Simulation summary

the gas-phase reaction ZnMe(OSiH3) → ZnMe + OSiH3 was studied in CCSD(T)//PBE0-D3(BJ) (remark: not checked against measurements), where its bond strength as the dissociation enthalpy at T = 298 K equals 474.0 kJ mol⁻¹.

Within ωB97M-V//PBE0-D3(BJ), the gas-phase reaction Fe(PF3)4 → Fe(PF3)3 + PF3 (remark: this method missed its lab check) is found to have a bond strength as the dissociation enthalpy at T = 298 K of 132.0 kJ mol⁻¹, a ΔG_rxn at 298 K and 1 bar of 79 kJ mol⁻¹, a ΔG_rxn at 500 K and 1 bar of 41 kJ mol⁻¹ and a ΔG_rxn at 700 K and 1 bar of 3 kJ mol⁻¹.

Within ωB97M(2)//PBE0-D3(BJ), the gas-phase reaction Ca(triaz)2 → Ca(triaz) + triaz (triaz: 1,3-diisopropyltriazenido) (remark: not checked against measurements) is found to have a bond strength as the dissociation enthalpy at T = 298 K of 418.8 kJ mol⁻¹.

Within ωB97M(2)//PBE0-D3(BJ), the gas-phase reaction SnCl3(NiPr2) → SnCl3 + NiPr2 (remark: not checked against measurements) is found to have a bond strength as the dissociation enthalpy at T = 298 K of 258.3 kJ mol⁻¹.